Simulation summary

r2SCAN+rVV10 gives Os$_2$NBr$_8$ (P-1) a formation energy per atom of -0.20 eV/atom.
r2SCAN gives Ir2CrSi (I4/mmm) a calculated energy gap including spin-orbit interaction of 0.00 eV.
r2SCAN gives Ta5Mo (P4/mmm) a cell volume per atom of 17.6 A^3/atom.
r2SCAN predicts that YCo$_2$GeSi (I4mm) has an occupation n_4p per Ge atom of 3.1, a barycentre of the filled part of the Ge 4p band referenced to the Fermi energy of -3.71 eV, an occupation n_3p per Si atom of 3.0 and a barycentre of the filled part of the Si 3p band referenced to the Fermi energy of -3.82 eV.
r2SCAN predicts that Sr$_3$ScSn$_6$ (R-3c) has a mean Sr Bader volume of 20.3 Å³, a mean Sc Bader volume of 14.2 Å³ and a mean Sn Bader volume of 37.9 Å³.
r2SCAN predicts that Pt$_2$Cu$_3$Zn (P2$_1$/m) has an interband ε$_2$ at 0.5 eV of 79, an interband ε$_2$ at 0.75 eV of 37, an interband ε$_2$ at 1 eV of 31, an interband ε$_2$ at 1.25 eV of 26, an interband ε$_2$ at 1.5 eV of 23 and an interband ε$_2$ at 2 eV of 15.
r2SCAN+rVV10 gives C9H6CoN8O2 (C2) a mean Co Bader volume of 9.0 Å³, a mean C Bader volume of 8.4 Å³, a mean O Bader volume of 14.6 Å³, a mean N Bader volume of 15.6 Å³ and a mean H Bader volume of 5.1 Å³.
r2SCAN+rVV10 predicts that In6SnTe10 (C2) has a cell volume per atom of 36.0 A^3/atom.
r2SCAN+U gives KNiAsF$_6$ (P3) an electron effective mass for density of states calculations of 11 mₑ, a conduction band effective density of states N$_c$ at 300 K of 9.3e+20 cm^-3, an energy of the next same-spin conduction band above the lowest conduction band of 0.08 eV, an absolute energy difference between the majority- and minority-spin conduction band edges of 0.93 eV, an effective mass of a hole (m*$_h$) of 12 mₑ and a density of states effective mass of holes of 13 mₑ.
HSE06 predicts that BaPdF$_5$ (P-1) has a calculated E$_g$ of 2.38 eV.
r2SCAN+rVV10 gives Na$_2$AgCdBr$_6$ (P1) a mean Na Bader volume of 9.6 Å³, a mean Ag Bader volume of 18.3 Å³, a mean Cd Bader volume of 17.4 Å³ and a mean Br Bader volume of 37.4 Å³.
r2SCAN shifted to the HSE06 gap gives Li$_3$PdNp$_2$S$_6$ (C2/m) a real part of the refractive index at 589 nm with the electric field 40° off the a axis of 2.32, a refractive index at 589 nm for light polarized at 46° to b of 2.62 and an index of refraction at 589 nm for light polarized 46° from the c-axis of 2.65.